First-principles data

V substituting for Ti in Ti2ZrCN2 (I4/mmm) (1 in 10) was studied in PBEsol, where its ΔE$_{sub}$ equals 1.61 eV.
F substituting for N (F$_{N}$) (site 2 of 4) in Ti$_{8}$N$_{5}$ (P$\bar{4}$m2) (substituted fraction x = 1/10) was studied in r2SCAN, where its ΔE$_{sub}$ equals 0.63 eV.
Al substituting for In (Al$_{In}$) in CdIn$_{2}$O$_{4}$ (I4$_{1}$/amd) (substituted fraction x = 1/8) was studied in PET-OMAD-S (machine-learned potential), where its ΔE$_{sub}$ equals -3.22 eV.
Within r2SCAN, Pd substituting for Co (Pd$_{Co}$) in YCo$_{2}$B$_{2}$ (I4/mmm) (substituted fraction x = 1/10) (remark: doubtful: it includes the strain energy of another functional's geometry) is found to have a ΔE$_{sub}$ of 0.64 eV.
Fe_Mo (next to 6 Te) in trigonal Mo2SSeTe2 (P3m1, No. 156) (1 of 8 replaced) was studied in rev-vdW-DF2, where its ΔE$_{sub}$ equals 1.40 eV.
Within PBE+D3(BJ), Cl_Se in monoclinic Re2S3Se (Pm, No. 6) (1 of 4 replaced) is found to have a ΔE$_{sub}$ of 0.59 eV.
C substituting for N (C$_{N}$) (site 1 of 2) in β-Si$_{3}$N$_{4}$ (substituted fraction x = 1/16) was studied in SevenNet-0+D3(BJ) (machine-learned potential), where its ΔE$_{sub}$ equals 3.82 eV.
N substituting for C (next to 2 C and 2 Si) in SiC (Cm) (1 in 15) was studied in PBE, where its ΔE$_{sub}$ equals -1.10 eV.
Within PBE, Pb substituting for In (site 5 of 5) in In5AlP4As2 (Cm) (1 in 15) (remark: doubtful) is found to have a ΔE$_{sub}$ of 1.21 eV.
Cu substituting for Zn (site 1 of 2) in HZn2PO5 (P-1) (1 in 8) was studied in PET-OMat-S+D3(BJ) (machine-learned potential), where its ΔE$_{sub}$ equals 2.33 eV.
Within r2SCAN+rVV10, Mg substituting for Li (Mg$_{Li}$) in LiCr$_{3}$O$_{8}$ (Pnnm) (substituted fraction x = 1/4) (remark: not the ground state; doubtful: it includes the strain energy of another functional's geometry) is found to have a ΔE$_{sub}$ of -1.50 eV.
Si substituting for P (Si$_{P}$) (next to 4 Ga) in ordered Ga$_{0.75}$Al$_{0.25}$P (P$\bar{4}$m2) (substituted fraction x = 1/16) was studied in PBE, where its ΔE$_{sub}$ equals 1.76 eV.
Within revPBE+D3(BJ), N substituting for O (N$_{O}$) (site 4 of 6) in Mg$_{3}$GaAlO$_{6}$ (R3m) (substituted fraction x = 1/24) (remark: doubtful: it includes the strain energy of another functional's geometry) is found to have a ΔE$_{sub}$ of 4.06 eV.
Sb substituting for Sn (Sb$_{Sn}$) (next to 4 Sn) in ordered Sn$_{0.5}$Ge$_{0.3}$Si$_{0.2}$ (Cm) (substituted fraction x = 1/15) was studied in PBEsol, where its ΔE$_{sub}$ equals 0.26 eV.
Within LDA, Co substituting for Cr (next to 1 N) in Nb2Cr2CN (P4mm) (1 in 8) is found to have a ΔE$_{sub}$ of 0.64 eV.
Within LDA, P at a substitutional site (P$_{C}$) in C (Fmmm) (substituted fraction x = 1/48) (remark: doubtful: it includes the strain energy of another functional's geometry) is found to have a ΔE$_{sub}$ of 3.48 eV.